First-principles data

Q: What does DFT-r2SCAN give for the (10-10) Mg2 Tl1 surface (P-62m) (film thickness 14.1 Å) (remark: doubtful)?
A: The electron work function is 3.9 eV.

Task: estimate the r2SCAN+SOC result for a neutral N interstitial in Sc4Rh3Cu (P4/mmm) (32-atom cell).
Answer: density of states N(E) averaged over approximately EF ± 0.4 eV 0.422 states/eV per atom

Task: estimate the DFT-HSE06 result for the (010) Co1 Ni3 Pt2 surface (Cm) (film thickness 6.6 Å).
Answer: density of states N(E) averaged over approximately EF ± 0.2 eV 0.236 states/eV per atom and largest on-site spin moment 2.326 μB

Q: What does DFT-PBEsol give for ZrTi2MoGe2 (P4mm)?
A: The elastic stiffness c33 is 308.5 GPa, the elastic stiffness c44 is 74.72 GPa, the isotropic Poisson ratio (VRH) is 0.308, the polycrystalline longitudinal sound velocity is 5.895 km/s, the speed of sound (shear waves, polycrystal) is 3.105 km/s and the ΘD (elastic) is 408.2 K.

Task: estimate the DFT-PBEsol result for the (110) surface of SmTl (Pm-3m) (5.5 Å film) (remark: doubtful: the cells may differ in a second way, such as a distortion that only some of them made, so their differences needn't come from the stated change).
Answer: E_surf 0.7 J m-2

Task: estimate the r2SCAN+SOC result for Au2 Ge3 Sr2 (P2_1/m).
Answer: density of states N(E) averaged over approximately EF ± 0.4 eV 0.312 states/eV per atom

Task: estimate the RS-DDH result for a neutral vacancy on the zinc sublattice (V_Zn) (site 4 of 8) in ordered ZnS0.375Se0.375Te0.25 (P3m1) (48-atom supercell).
Answer: calculated electronic gap between occupied and empty levels 0.000 eV and largest on-site spin moment 0.104 μB

Task: estimate the AM05 result for H substituting for O in reidite (ZrSiO4) (I41/a) (1 in 16).
Answer: total spin moment ms of the cell 1 μB and largest on-site spin moment 0.400 μB

Task: estimate the SOGGA result for the (001) Ru1 V11 surface (Immm) (film thickness 12.5 Å).
Answer: density of states N(E) averaged over approximately EF ± 0.2 eV 1.352 states/eV per atom

Q: What does HISS give for the (100) Bi1 Ti2 surface (I4/mmm) (film thickness 6.1 Å) (remark: doubtful: it includes the strain energy of another functional's geometry)?
A: The E_surf is 1.4 J m-2.

Task: estimate the DFT-HSE06 result for Ir substituting for Lu in LuVO4 (C2/c) (1 in 4).
Answer: unit cell dimension a 4.915 angstrom, c lattice constant 11.19 angstrom, average nearest-neighbor distance at the 8-coordinate dopant site 2.334 angstrom and lattice volume change on a per-atom basis -1.026 %

Task: estimate the DFT-HSE06 result for aluminum-site nickel (Ni_Al) in Ag7 Al1 (P4/mmm) (substituted fraction x = 1/4).
Answer: density of states N(E) averaged over approximately EF ± 0.4 eV 0.276 states/eV per atom

Task: estimate the DFT-r2SCAN result for titanium-site vanadium (site 2 of 3) in Al9 Mo3 Ti4 (P4/mmm) (substituted fraction x = 1/8).
Answer: density of states N(E) averaged over approximately EF ± 0.4 eV 0.590 states/eV per atom

Task: estimate the DFT-PBEsol result for Mo substituting for W in WFePt2 (P4/mmm) (1 in 8).
Answer: unit cell dimension a 2.716 angstrom, c lattice constant 7.734 angstrom, average nearest-neighbor distance at the 12-coordinate dopant site 2.747 angstrom and lattice volume change on a per-atom basis -0.179 %

Task: estimate the DFT-r2SCAN result for Mg4Pt2Ga3 (C2/m).
Answer: unit cell dimension a 13.78 angstrom, lattice parameter b 4.251 angstrom, c lattice constant 5.517 angstrom, ρ_calc 7.238 g/cm³, nearest-neighbor distance averaged over all atoms 2.635 angstrom and ∠(a, c) of the conventional cell 98.56 degrees

Task: estimate the MACE-MPA-0 (machine-learned potential) result for the (11-20) Ni2 Sn1 surface (P6_3/mmc) (film thickness 8.5 Å).
Answer: E_surf 1.2 J m-2

Task: estimate the r2SCAN+SOC result for Pd3 Rh1 (Pm-3m).
Answer: density of states N(E) averaged over approximately EF ± 0.4 eV 1.583 states/eV per atom

Q: What does r2SCAN+rVV10 give for Cl substituting for Se in Cu2HgGeS2Se2 (C2) (1 in 8)?
A: The total spin moment ms of the cell is 0.985 μB and the largest on-site spin moment is 0.170 μB.

Task: estimate the vdW-DF2 result for the (11-20) surface of IrO3 (R-3c) (4.8 Å film).
Answer: density of states N(E) averaged over approximately EF ± 0.2 eV 0.466 states/eV per atom

Task: estimate the HSE03 result for the (100) P2 Rh1 Ru1 Sr1 surface (I-4m2) (film thickness 5.9 Å).
Answer: electron work function 4.1 eV

Task: estimate the MS1 result for O3 V1 Zn1 (P-1).
Answer: largest on-site spin moment 1.001 μB

Task: estimate the r2SCAN+rVV10 result for the (100) surface of Cs2PdTe2 (Immm) (6.1 Å film).
Answer: electron work function 2.8 eV

Q: What does BEEF-vdW give for a neutral cobalt-on-nickel antisite defect (Co_Ni) (next to 4 Cu and 8 Ni) in Co1 Cu1 Ni1 (P4mm) (54-atom cell, chemical potentials of the pure elements) (remark: doubtful: it includes the strain energy of another functional's geometry)?
A: The E_form is 0.2 eV.

Task: estimate the DFT-HSE06 result for a (001) film of Ag1 Fe2 Pd6 (with a thickness of about 8 Å, orientation given in the ordered crystal's own axes).
Answer: calculated band-gap energy 0.0 eV